DFT (PBEsol) predicts that CdHgTe$_{2}$(100) in Pmn2$_{1}$ (6.9 Å slab) has a surface energy of 0.2 J/m². PBE+D3(BJ) predicts that AlAs$_{2}$Bi$_{2}$Ga$_{3}$ in Pm (remark: doubtful: it includes the strain energy of another functional's geometry) has a formation energy from the elements of -0.1 eV atom⁻¹. DFT (PBE) predicts that As$_{2}$AuCo(11$\bar{2}$0) in P$\bar{3}$m1 (3.8 Å slab) has a surface energy of 0.4 J/m². r2SCAN+rVV10 gives a 2D sheet of Ga$_{4}$S$_{3}$Se in Cm (3-layer) a calculated E$_{g}$ (direct) of 2.100 eV. DFT (r2SCAN) predicts that CHfK$_{4}$S$_{6}$(010) in Imm2 (17.0 Å slab) has a mean nearest-neighbor separation of 2.377 Å, a vertical distance between the film's topmost and bottommost nuclei of 15.56 Å and a shortest interatomic distance of 1.704 Å. revPBE+D3(BJ) gives a 2D sheet of GaIn$_{3}$Se$_{4}$ in Pm (1L nanosheet) (remark: doubtful) a conduction band minimum below the vacuum level of 4.3 eV. DFT (PBEsol) gives a neutral Au vacancy in BaAu2 in P6/mmm (36-atom cell, Ba-rich) a formation energy E$_{f}$ of -0.1 eV. rSCAN predicts that the point defect C$_{N}$ in LaN$_{3}$O$_{6}$ in R3m (with 16.7% carbon) has a total spin moment m$_{s}$ of the cell of 1 μB and a highest spin magnetic moment among all atomic sites of 0.336 μB. DFT (r2SCAN) predicts that the point defect V$_{Nb}^{0}$ in WC-type niobium(III) nitride (54-atom supercell, Nb-rich conditions) has a formation energy E$_{f}$ of 3.8 eV. MACE-MPA-0 (machine-learned potential) gives MnFe in Pm-3m a volume of 11 A^3/atom. hybrid DFT (HSE06) predicts that K2AgSb in Cmcm has a calculated energy gap of 1.7 eV. PET-OMat-S (machine-learned potential) predicts that the point defect V$_{As}^{0}$ in Al$_{3}$As$_{2}$P in I$\bar{4}$m2 (relative to the pure elements, supercell of 54 atoms) has a formation energy E$_{f}$ of 3.7 eV. DFT (PBEsol) gives a neutral Se-on-Sb antisite (next to 3 S and 3 Se) in a sheet of Sb2SSeTe (35-atom cell) (remark: doubtful: the moment doesn't fit the electron count, so bands are partly filled on this k-mesh) a calculated largest eigenvalue gap in the neighborhood of the Fermi level of 0.513 eV and a calculated E$_{gap}$ (HOMO-LUMO) of 0.000 eV. MACE-MPA-0 (machine-learned potential) gives Pb$_{5}$SSe$_{2}$Te$_{2}$ in R3m (remark: without LO-TO splitting) a highest Γ-point phonon frequency of 211 cm^-1. BLYP gives the (010) surface of SnSi2 in Imm2 (18.4 Å film, hydrogen-capped) an ionization potential (IP) of 4.3 eV. DFT (PBE) predicts that AlCo$_{2}$Si$_{2}$(0001) in P$\bar{3}$m1 (13.9 Å slab) has a DOS within ~0.2 eV of E$_{F}$ of 0.284 states/eV per atom.